Computed values

| Crystal | Symmetry | System | Theory | Bond length P-As (at the defect, 64-site cell, one k-point) [Å] | Net spin moment [μB] |
|---|---|---|---|---|---|
| zinc-blende CdTe | F-43m | As on Te's site next to P on Te's site, charge +1, Cs symmetry | DFT-r2SCAN | 2.305 | 1 |